Calculated properties

Sn2SeTe (R-3m), (11-20) surface, 8.6 Å film by PBEsol => ionization energy 4.55 eV
ferroelectric orthorhombic zirconium(IV) oxide, (100) surface, film thickness 5.3 Å by HSE06@PBE (remark: doubtful: the cells may differ in a second way, such as a distortion that only some of them made, so their differences needn't come from the stated change) => ionization energy 8.51 eV
ordered SrZr₀.₅Ti₀.₅O₃ (I4/m, No. 87), (100) surface, film thickness 11.2 Å by PBEsol => ionization energy 6.18 eV
ordered CdS₀.₅Se₀.₅ (Pmn2₁, No. 31), (100) surface, film thickness 4.2 Å by HSE06@PBE => ionization energy 6.56 eV
rocksalt lead monotelluride, (001) surface, film thickness 16.4 Å by r2SCAN+rVV10 => ionization energy 4.82 eV [lab value: PbTe (Fm-3m): ionisation energy = 5 eV (sum of gap and electron affinity)]
lithium aluminum tetrafluoride, (110)-cut slab, ~9 Å thick, outermost F replaced by Br by HSE06@PBE => ionization energy 8.25 eV
Cd₂PCl (P3m1, No. 156), (112̄0) surface, film thickness 8.6 Å by SCAN => ionization energy 5.50 eV
CdCl2-type cobaltous chloride (R3̄m, No. 166), atomically thin sheet, 2 monolayers by r2SCAN+rVV10 => ionization energy 6.90 eV
Al₂NP (P3m1, No. 156), (112̄0) surface, film thickness 8.6 Å by rSCAN => ionization energy 5.28 eV
silicon(IV) oxide, (0001)-cut slab, roughly 7 angstroms thick by LDA => ionization energy 8.72 eV
ordered K₀.₅Li₀.₅AuS (Amm2, No. 38), (010) surface, film thickness 14.7 Å by PBE (remark: doubtful: the cells may differ in a second way, such as a distortion that only some of them made, so their differences needn't come from the stated change) => ionization energy 4.64 eV
wurtzite ZnS (P63mc), (10-10) surface, 9.8 Å film by PBEsol => ionization energy 5.96 eV [lab value: ZnS (phase not stated): ionisation energy = 7.5 eV]
hexagonal gallium monophosphide, (101̄0) surface, film thickness 10.0 Å by PBE0@PBE => ionization energy 6.00 eV [lab value: GaP (F-43m): ionisation energy = 5.83 eV (photothreshold)]
Si2GeN4 (P21/m), (010) surface, 4.4 Å film by PBE0@PBE => ionization energy 7.11 eV
Hf₂ZrSe₄S₂, atomically thin sheet by HSE06@PBE => ionization energy 6.07 eV
PVO₄ (I4̄, No. 82), (100) surface, film thickness 10.5 Å by WC => ionization energy 6.55 eV